Calculated properties

Crystal; Symmetry; Theory; Result
Ag1 Ce3 S7 Si1; No. 173; r2SCAN shifted to the HSE06 gap; "no(589 nm) 2.48; index of refraction along c at a wavelength of 589 nm 2.45"
Ba2 Te5 Zn1 Zr1; No. 36; r2SCAN+rVV10 shifted to the HSE06 gap; "index of refraction for a-polarized light (589 nm) 4.02; refractive index n along [010] at λ = 589 nm 4.29; index of refraction along c at a wavelength of 589 nm 3.70"
Ag1 Cl6 Pa1; No. 12; r2SCAN+rVV10 shifted to the HSE06 gap; "refractive index n along [010] at λ = 589 nm 1.93; refractive index at 30° from [001] at a wavelength of 589 nm 2.02; index of refraction at 589 nm along a principal axis tilted 50° from a 2.06"
ordered Cd0.5Zn0.5Se; No. 160; r2SCAN+rVV10 shifted to the HSE06 gap; "no(589 nm) 2.70; index of refraction along c at a wavelength of 589 nm 2.81"
C8H9NO3; No. 2; r2SCAN+rVV10 shifted to the HSE06 gap; "refractive index at 589 nm in a direction 52° from the b axis 1.53; refractive index at 589 nm in a direction 42° from the b axis 1.91; index of refraction at 589 nm along a principal axis tilted 32° from a 2.10"
C2H6BiN9OS; No. 2; r2SCAN shifted to the HSE06 gap+SOC; "refractive index at 589 nm in a direction 26° from the b axis 1.88; index of refraction at 589 nm along a principal axis tilted 36° from a 2.03; refractive index at 33° from [001] at a wavelength of 589 nm 2.53"
Hg1 Pu1 S4 Tl2; No. 10; r2SCAN+rVV10 shifted to the HSE06 gap; "index of refraction at 589 nm along a principal axis tilted 16° from a 3.12; refractive index n along [010] at λ = 589 nm 3.40; refractive index at 35° from [001] at a wavelength of 589 nm 3.62"
B1 F2 Ga1 O3 Ra1; No. 176; r2SCAN shifted to the HSE06 gap; "no(589 nm) 1.69; index of refraction along c at a wavelength of 589 nm 1.64"
MgScGaO4; Imma; r2SCAN shifted to the HSE06 gap; "index of refraction for a-polarized light (589 nm) 1.87; refractive index n along [010] at λ = 589 nm 1.89; index of refraction along c at a wavelength of 589 nm 1.90"
F2 H6 Mn1 N2; No. 12; r2SCAN+U+rVV10 shifted to the HSE06 gap; "refractive index n along [010] at λ = 589 nm 1.53; index of refraction at 589 nm along a principal axis tilted 15° from a 1.54; refractive index at 25° from [001] at a wavelength of 589 nm 1.55"
Ce1 Cr1 Cs1 O4; No. 74; r2SCAN+U shifted to the HSE06 gap; "index of refraction for a-polarized light (589 nm) 2.11; refractive index n along [010] at λ = 589 nm 2.27; index of refraction along c at a wavelength of 589 nm 2.27"
LiScVO4; Imma; r2SCAN+U shifted to the HSE06 gap; "index of refraction for a-polarized light (589 nm) 2.08; refractive index n along [010] at λ = 589 nm 2.01; index of refraction along c at a wavelength of 589 nm 2.19"